crystal & symmetry & system & functional & remark & electronic DOS in a window of about ±0.4 eV centered on the Fermi energy [states/eV per atom] \\
\hline
tetragonal ZrRh2Cu intermetallic & P4/mmm, No. 123 & neutral missing rhodium atom, supercell of 32 atoms & r2SCAN+SOC & doubtful & 0.694 \\
tetragonal hafnium iridium boride (Hf3Ir5B2) & P4/mbm, No. 127 & palladium on the iridium site (12-fold site), 10% Pd-doped & DFT-HSE06 & - & 0.238 \\